Crystal & Symmetry & System & experiment & Functional & Result \\
\hline
MnAu2 & I4/mmm & transition: Curie & - & PBE force theorem, mean field & Curie temperature T$_C$ in the mean-field approximation (force theorem) 939 K \\
montroydite (HgO) & Pnma & - & formation enthalpy = -90.8 kJ/mol, or -0.471 eV/atom (red, 298.15 K) & rev-vdW-DF2 & enthalpy of formation -0.39 eV per atom \\
TlAg(NO2)2 & P1 & - & - & r2SCAN & calculated direct gap E$_g$^dir 1.81 eV \\
rock-salt LiCl & - & - & - & DD-r2SCANH & offset of the lowest direct gap above the band gap computed with DD-r²SCANH 0.00 eV \\